{"formula": "anatase (O2Ti)", "case": "N substituting for O, spin magnetic moments of 1 and 0 μB in charge states +6 and +5, respectively, metastable in charge state +6", "xc": "r2SCAN", "remark": "it has rearranged away from the named sites; one charge is never the lowest (negative U); an unsure charge correction; one charge would lose its carrier to a band; such values missed their lab check", "full width at half maximum of the emission band at 0 K for electron capture at charge +6 [eV]": 0.62}
{"formula": "Si", "case": "Na–Au defect pair (Na_{i}–Au_{Si}), spin magnetic moments of 0 and 1 μB in charge states 0 and -1, respectively, metastable in charge state 0", "xc": "r2SCAN", "remark": "the spin is unsure; a lower electronic state was found; such values missed their lab check", "full width at half maximum of the emission band at 0 K for electron capture at charge 0 [eV]": 0.07}
{"formula": "β-Ga2O3", "sg": "C2/m, No. 12", "case": "Co substituting for Ga, on Ga bonded to 6 O at 2.00 Å on average, magnetization 1 μB per cell at charge +1 and 0 μB per cell at charge 0", "xc": "HISS", "remark": "the spin is unsure; such values missed their lab check", "full width at half maximum of the emission band at 0 K for electron capture at charge +1 [eV]": 0.53}
{"formula": "cubic O3Y2", "case": "N substituting for O, total magnetic moment 1 μB for q = 0 and 0 μB for q = -1", "xc": "r2SCAN", "remark": "the host also self-traps holes; such values missed their lab check", "emission linewidth at 0 K for hole capture by the -1 charge state [eV]": 0.49}
{"formula": "beta-N4Si3", "case": "O–P defect pair (O_{i}–P_{Si}), spin magnetic moments of 0 and 1 μB in charge states +1 and 0, respectively, metastable in charge state 0", "xc": "r2SCAN", "remark": "the pair isn't bound at some charges; such values missed their lab check", "emission linewidth at 0 K for hole capture by the 0 charge state [eV]": 0.78}
{"formula": "AlN", "case": "nitrogen–aluminum divacancy (V_{N}–V_{Al}), spin magnetic moments of 1 and 0 μB in charge states +1 and 0, respectively, metastable in charge state 0", "xc": "HSE06", "remark": "such values missed their lab check", "full width at half maximum of the emission band at 0 K for electron capture at charge +1 [eV]": 0.57}
{"formula": "MgO", "case": "Zr substituting for Mg, total magnetic moment 0 μB for q = +2 and 1 μB for q = +1", "xc": "HISS", "remark": "such values missed their lab check", "emission linewidth at 0 K for hole capture by the +1 charge state [eV]": 0.77}
{"formula": "zircon-type HfO4Si", "case": "B substituting for Si, total magnetic moment 2 μB for q = +1 and 1 μB for q = 0", "xc": "DD-r²SCAN", "remark": "the same atoms are lower as another defect; such values missed their lab check", "full width at half maximum of the emission band at 0 K for electron capture at charge +1 [eV]": 0.54}